BH<sub>3</sub>* dissociation to BH<sub>2</sub>* + H* at the (111) surface of copper
functional: optB88-vdW//rev-vdW-DF2
remark: not checked against measurements
ΔE<sub>r</sub> (each adsorbed species calculated separately): 0.48 eV

zincblende GeSi, Ca-for-Si substitution (CaSi), off-center calcium in the -2 charge state, ordered host model
functional: DFT-PBEsol
remark: from a small supercell, whose images affect the defect strongly; rough, as an atom is too loosely held to be harmonic
on-site force constant of Ca along the softest direction: 3.3 eV/Å²
intermediate principal on-site spring constant k<sub>mid</sub> of calcium: 3.3 eV/Å²
on-site IFC of Ca (stiffest axis): 9.5 eV/Å²

the gas-phase ion-pair formation e⁻ + GeCl3(NEtMe) → GeCl3⁻ + NEtMe⁺ (rearranged) + e⁻
functional: ωB97M-V//ωB97X-D3(BJ)
remark: not checked against measurements
0 K thermochemical threshold energy: 4.35 eV

otherwise H-passivated Si(001)-2×1 surface, reaction H2O(g) → OH* + H* (dissociative adsorption) at the two atoms of one dimer (bare Si and bare Si), 2.36 nm² surface cell
functional: HSE06-D3(BJ)//r²SCAN+rVV10 with a ωB97M-V cluster correction
remark: not checked against measurements
ΔE<sub>ads</sub> before reaction (negative if bound): -0.82 eV
reaction energy from separated reactants to product: -2.83 eV